Calculations on an O atom (in C4H10O3P; bonded to H and P; donating an H bond to O) of reacted BuPO3H2 (split into C4H10O3P (on Hf) and H (on O)) on a-HfO2 with OH coverage of 6.7 nm⁻² (adsorbate coverage of 0.42 per nm²) with HSE06 ΔSCF on r²SCAN+rVV10 geometries (remark: not checked against measurements; one small patch, and a learned potential made the glass; other products may be lower) yield a core-level O 1s binding-energy shift (relative to O bonded to H and P in gaseous BuPO3H2) of -2.51 eV.

Calculations on the band of the bend of OH bonded to Hf and Si (mixed with the Si-O stretch of OH bonded to Si; bend of OH bonded to Si; the higher in wavenumber of 2 such; 2 modes per cell) at the reacting site before the step Hf-O-H* + GaMe3 → Hf-O-GaMe2* + CH4 (earlier: HfCl4 binds at O-H and loses Cl as HCl, then H2O replaces the grafted group's Cl with OH, releasing HCl (three times)) on α-cristobalite SiO2(101) with 4.9 single silanols per nm² (1.6 nm² cell) with r²SCAN+rVV10 (remark: such values missed their lab check in r2SCAN+rVV10) yield a minimum harmonic wavenumber among the band's modes of 996 1/cm, a harmonic vibrational frequency of the band's highest mode of 1015 1/cm, a ν̃_harm (E ⊥ surface) of 996 1/cm and a harmonic frequency for in-plane polarization of 1005 1/cm.